Calculated properties

formula & space group & case & theory & remark & result \\
\hline
AuNiSn & No. 129 & - & GGA-PBEsol & - & heat of formation -0.2 eV per atom \\
aluminum nitride & No. 225 & +1.2% biaxial strain in the (001) plane & PET-OMat-S (machine-learned potential) & - & energy relative to the unstrained structure 3.013 meV/atom; mean in-plane normal stress in the tension-positive convention 4.678 GPa \\
MgHg$_{4}$S$_{3}$Te$_{2}$ & No. 160 & - & GGA-PBEsol & - & wavenumber of the lowest-lying optical phonon at the Brillouin zone centre (negative if imaginary) 15.32 cm-1 \\
MgHgIn2F10 & P-1 & - & r²SCAN & - & heat of formation -2.7 eV per atom \\
LiIn$_{2}$AsS$_{2}$ & No. 119 & - & vdW-DF-cx & - & mean atomic volume 25 Å³/atom \\
TaTiW8 & P-1 & - & r²SCAN & - & density of states within about 0.4 eV of the Fermi energy 0.484 states/eV per atom; highest Γ-point phonon frequency of the simulation cell 313.7 cm-1; mixing energy relative to TiW$_{4}$ and TaW$_{4}$ in the C2/m structure -1.363 meV/atom \\
PbGe$_{2}$F$_{6}$ & No. 12 & - & GGA-PBEsol & - & theoretical minimum direct band gap 3.502 eV \\
Ti4Ga3Hg & I4/mmm & on the lattice of Ti4Cu3Hg & HSE06 & without LO-TO splitting & highest phonon wavenumber at q = 0 (without LO–TO splitting) 340 cm-1 \\
ZrRhAu$_{2}$ & No. 123 & - & PBEsol+SOC & - & density of states within about 0.2 eV of the Fermi energy 1.080 states/eV per atom; average electron speed at the Fermi level 2.208 10⁵ m/s \\
HfAg$_{2}$ & No. 191 & - & HSE06 & without LO-TO splitting & highest phonon wavenumber at q = 0 (without LO–TO splitting) 179 cm-1 \\
Sc$_{2}$RuIn & No. 123 & at 6 GPa & PET-OMAD-S (machine-learned potential) & - & wavenumber of the lowest-lying optical phonon at the Brillouin zone centre (negative if imaginary) 125.0 cm-1 \\
nickel niobate & No. 12 & - & HSE06 & - & heat of formation -2.4 eV per atom \\